formula & symmetry & system & functional & result \\
\hline
intermetallic Zr₂Co₂Cu(100) surface & P4/mbm, tetragonal & slab thickness = 13.2 Å & optB88-vdW & electronic DOS in a window of about ±0.2 eV centered on the Fermi energy 1.026 states/eV per atom \\
tin oxide Sn₃O₄ & P2₁/c, monoclinic & isolated sheet, 2L & r²SCAN+rVV10 & ionization potential (IP) 5.34 eV \\
magnesium nickel silicide Mg₂NiSi & P6₃/mmc, hexagonal & (101̄0)-oriented surface, slab thickness = 3.5 Å & v2-sregTM & electronic DOS in a window of about ±0.4 eV centered on the Fermi energy 0.432 states/eV per atom \\
MoGeO₂(112̄0) surface & R3̄m, rhombohedral & slab thickness = 4.2 Å & BLYP & work function 3.40 eV \\